DFT results

- Mg2ZnO3 (space group Immm, no. 71): PBE lattice constant a 3.029 Å, lattice constant b 4.275 Å, lattice constant c 9.071 Å, density 4.579 g/cm³, mean distance to the nearest neighbour 2.125 Å, shortest distance between two atoms 2.120 Å
- MnPS3 (space group C2/m), sheet, 1 layer: PBE (remark: not the ground state) largest spin moment on one atom 4.195 μB
- GeSi3 (space group P3m1, no. 156), substitutional P impurity at the Ge site, (0001)-oriented, in-plane biaxial strain of -1.5%, 1 of 9 sites doped: r2SCAN (remark: doubtful: it includes the strain energy of another functional's geometry) substitution energy 0.31 eV
- MgZn4S5(100) surface (space group Imm2, no. 44), t_film = 3.8 Å: r2SCAN mean distance to the nearest neighbour 2.258 Å, distance between the film's outermost nuclei 2.484 Å, shortest distance between two atoms 2.238 Å
- BaSc4Si3 (space group P4/mmm, no. 123), neutral Si self-interstitial, 32 atoms per supercell: r2SCAN density of states within about 0.4 eV of the Fermi level 0.549 states/eV per atom
- TiVMnFe (space group P4mm, no. 99): PET-OMat-S (machine-learned potential) (remark: without LO-TO splitting) highest zone-center phonon frequency 371 cm-1
- palladium silicide (space group Pnma, no. 62), neutral vacant Pd site (4-fold site), 24 atoms per supercell: r2SCAN density of states within about 0.4 eV of the Fermi level 0.197 states/eV per atom
- CsRbKScH6 (space group F-43m): AM05 hole mass (harmonic mean over directions) 1.259 m_e
- BaAgNiP2 (space group I-4m2, no. 119): LDA bulk modulus 69 GPa
- BiSbTe3 (space group R3m, no. 160), ultrathin sheet, 2-layer stack: PBE+D3(BJ) cleavage energy 0.47 J/m2
- FeCo6Pt (space group P4/mmm, no. 123), neutral vacant Pt site, 32-atom supercell, referenced to the pure elements: PBEsol formation energy 2.37 eV
- Ta2WCo9 (space group R-3m, no. 166): PBE density of states within about 0.4 eV of the Fermi level 0.948 states/eV per atom